Computed values

| Compound | Case | Method | Remark | Core-level O 1s binding-energy shift (relative to its element's mean in the defect-free film) [eV] |
|---|---|---|---|---|
| amorphous InGaZnO4 with a low mass density of 5.53 g cm⁻³ | O atom (neighbours Ga at 1.86 Å (which has 4 O), Zn at 1.88 Å (4 O), Zn at 1.98 Å (4 O)), sample 5, generated by quenching, no defect introduced | HSE06 ΔSCF on r2SCAN geometries | not checked against measurements; a learned potential made the glass | -0.19 |